Calculated properties

ordered GeSe0.75S0.25 (space group P-1, no. 2), Ir substituting for Ge, ordered alloy, 2i site coordinated by 1 S and 2 Se, mean distance 2.53 Å; r2SCAN+rVV10 (remark: the spin is unsure); local moment on the Ir atom (charge -2, in its PAW sphere): 0.24 μB
ordered Hf0.5Zr0.5O2 (space group Pc, no. 7), La substituting for Zr neighboring an O monovacancy, polar orthorhombic phase, alternating Hf/Zr (001) layers, charge state -3, O site coordinated by 2 Zr (2.04–2.16 Å) and 1 Hf (2.13 Å); r2SCAN (remark: such values missed their lab check, which had only other elements; the frozen core may make Hf's shifts 10 to 20% too large); initial-state Hf 4f binding-energy shift from the perfect crystal (one atom 2.7 Å from the defect's centre): -0.84 eV; initial-state Hf 4f binding-energy shift from the perfect crystal (one atom 3.3 Å from the defect's centre): -0.54 eV; initial-state Hf 4f binding-energy shift from the perfect crystal (one atom 3.4 Å from the defect's centre): -0.69 eV